Calculations on an AlCu(010) slab (P2₁/m) (6.0 Å slab) with hybrid DFT (HSE06) yield a N(E) within ~0.2 eV of EF of 0.270 states/eV per atom.
With DFT (r2SCAN), we obtain for Ir₂RhCo₃ (P3m1) a N(E) within ~0.2 eV of EF of 0.935 states/eV per atom, a spin polarization near the Fermi level of -34.62 %, a Voigt–Reuss–Hill shear modulus of 142.9 GPa, a polycrystalline Young's modulus (Hill) of 361.4 GPa, a second-order elastic constant C11 of 518.0 GPa and a second-order elastic constant C12 of 161.6 GPa.
With DFT (r2SCAN), we obtain for the (010) surface of CoNiCu4 (Cm) (6.1 Å film) a N(E) within ~0.2 eV of EF of 0.485 states/eV per atom, a spin polarization near the Fermi level of -36.16 % and a largest local spin magnetic moment μ_spin of 2.090 μB.
With GAM, we obtain for Cr₅Mn (C2/m) a N(E) within ~0.2 eV of EF of 1.018 states/eV per atom.
Calculations on a TiPdNiSn(110) slab (F-43m) (8.8 Å slab) with DFT (PBEsol) yield a N(E) within ~0.2 eV of EF of 0.885 states/eV per atom.
With DFT (r2SCAN), we obtain for a VW₂GeSi₅(110) slab (I4mm) (6.8 Å slab) a N(E) within ~0.2 eV of EF of 0.664 states/eV per atom.
Calculations on an ordered Hf₀.₅Zr₀.₅AsS(100) slab (Imm2) (5.3 Å slab) with r²SCAN+SOC (remark: doubtful) yield a N(E) within ~0.2 eV of EF of 0.395 states/eV per atom.
Calculations on InTeS₂ (R-3m) with r²SCAN+D3(BJ)-ATM yield a N(E) within ~0.2 eV of EF of 0.332 states/eV per atom and a mean Fermi speed of 5.537 10⁵ m/s.
With HSE12s, we obtain for an AuIn₄Sb(11-20) slab (R-3m) (9.2 Å slab) (remark: doubtful) a N(E) within ~0.2 eV of EF of 0.301 states/eV per atom.
Calculations on a sheet of Nb2Se3 (P3m1) (1 layer) with rVV10 yield a N(E) within ~0.2 eV of EF of 0.502 states/eV per atom.
With hybrid DFT (HSE06), we obtain for a molybdenum borocarbide(001) slab (Cmcm) (9.1 Å slab) a N(E) within ~0.2 eV of EF of 0.346 states/eV per atom.
With r²SCAN+D3(BJ)-ATM, we obtain for a 2D form of Hf₃VS₂Se₆ (Cm) (layer count 1) a N(E) within ~0.2 eV of EF of 0.199 states/eV per atom, a spin polarization near the Fermi level of 76.25 % and a largest local spin magnetic moment μ_spin of 1.273 μB.